DFT results

LAK with a full core hole on r2SCAN geometries gives an O atom (neighbours Zn at 1.95 Å (which has 4 O), In at 2.12 Å (6 O), In at 2.22 Å (6 O), Zn at 2.26 Å (6 O)) in amorphous In-Ga-Zn oxide (In:Ga:Zn = 2:1:3) (defect-free, quenched sample 3, 1 eV broadening, energy scale calibrated to ZnO's measured peak) (remark: such values missed their lab check; a learned potential made the glass) an O K-edge absorption onset at a cross section of 0.25 Mb of 531.65 eV, a centroid energy of the O K-edge absorption spectrum between 528 and 548 eV of 538.29 eV, a 1st peak energy in O K-XANES (of 3 peaks) of 533.3 eV, an O K-edge NEXAFS peak energy (2nd peak out of 3) of 536.9 eV and an O K-edge XANES peak position (peak 3 of 3) of 546.4 eV.
r2SCAN + harmonic transition-state theory predicts that boron hopping between interstitial positions in platinum dialuminide (PtAl2) (#225) (at rest B takes a site of Pt and pushes that atom out, under 1 bar each of B2H6 and H2, as if the solution stayed dilute and no compound formed) (remark: not checked against measurements; the lowest interstitial has a host atom off its site, which may take a high barrier to reach; in the undisturbed crystal it would dissolve less, bind to vacancies much more strongly and perhaps move faster; reaching this path from the most stable site may cost more) has a log10 permeability in atoms/(m·s) at 100 °C of -9.5 and a log10 permeability in atoms/(m·s) at 400 °C of 7.3.